Calculated properties

* Al3Zr in I4/mmm, free-standing 1.36 nm diameter [110] nanowire, D023 structure, 48 atoms per repeat, as Al36Zr12: PBEsol on rescaled r²SCAN geometries (remark: this method missed its lab check on elements' work functions) electron work function 4.00 eV
* initially unpassivated molybdenum (211) surface with bromine adsorbed to an areal density of 4.1 atoms/nm², periodic surface cell, 0.97 nm² in area: r²SCAN+rVV10 (remark: r2SCAN+rVV10's magnetism here may be an artefact; this method missed its lab check on level shifts) E$_{vac}$ − E$_{F}$ 4.71 eV, work function change relative to the unmodified surface 0.51 eV
* hafnium mononitride (HfN) in Fm$\bar{3}$m, no. 225, isolated [110] wire in vacuum, 0.43 nm in diameter,, Hf$_{2}$N$_{2}$ per period, 4 atoms in total: r2SCAN (remark: this method missed its lab check on elements' work functions; magnetic here, unlike the bulk, perhaps spuriously; counted from a Fermi level inside its gap) electron work function 3.87 eV
* Cu$_{2}$Al$_{3}$ in P$\bar{3}$m1, no. 164, freestanding 1.84-nm-thick (10$\bar{1}$0)-oriented thin film, 16 atomic layers, symmetric Al termination: r2SCAN (remark: this method missed its lab check on elements' work functions) electron work function 4.38 eV